Compound & Space group & Case & Method & Result \\
\hline
AgAl2Ga & C2/c & - & DFT (r2SCAN) & nearest-neighbour Ag–Al distance 2.76 Å; nearest-neighbour Ga–Al distance 2.77 Å \\
Ga3La10Sb3 & P-62m & - & DFT (r2SCAN) & La 5d projected DOS at the Fermi level (states/eV per La atom) 0.96; La 4f projected DOS at the Fermi level (states/eV per La atom) 0.087; Ga 4s projected DOS at the Fermi level (states/eV per Ga atom) 0.014; Ga 4p projected DOS at the Fermi level (states/eV per Ga atom) 0.66; Sb 5s projected DOS at the Fermi level (states/eV per Sb atom) 0.014; Sb 5p projected DOS at the Fermi level (states/eV per Sb atom) 0.10 \\
Gd2Zn2SbAsO2 & P4mm & 155Gd Mössbauer spectrum & DFT (r2SCAN) & mean isomer shift δ with respect to a source in SmPd3 0.54 mm/s \\
F6MgNi & R-3m & - & r2SCAN+U+rVV10 & E_hull 149 meV atom⁻¹; ρ_calc 3.04 g/cm^3 \\
Ca3InMg2 & Cmmm & - & DFT (r2SCAN) & R at λ = 450 nm 61 %; R at λ = 550 nm 63 %; R at λ = 633 nm 58 %; R at λ = 650 nm 57 % \\
Cl6Eu2K & P-31m & - & r2SCAN+rVV10 & 3p-projected electron count per K site in the occupied bands 6.0; normalized first moment of the occupied K 3p projected density of states about EF -12.90 eV; 5d-projected electron count per Eu site in the occupied bands 1.4; 4f-projected electron count per Eu site in the occupied bands 6.5; normalized first moment of the occupied Eu 4f projected density of states about EF -0.71 eV; 3p-projected electron count per Cl site in the occupied bands 5.5 \\
FeRuRh2Ir4 & P4/mmm & - & DFT (r2SCAN) & 5d-projected electron count per Ir site in the occupied bands 7.9; normalized first moment of the occupied Ir 5d projected density of states about EF -3.63 eV \\
Cs3K(SeO3)2 & P-3m1 & - & DFT (r2SCAN) & 5p-projected electron count per Cs site in the occupied bands 6.0; VBM-referenced center of mass of the occupied Cs 5p partial DOS -6.83 eV; 3p-projected electron count per K site in the occupied bands 6.0; VBM-referenced center of mass of the occupied K 3p partial DOS -11.93 eV; 4p-projected electron count per Se site in the occupied bands 2.2; VBM-referenced center of mass of the occupied Se 4p partial DOS -4.35 eV \\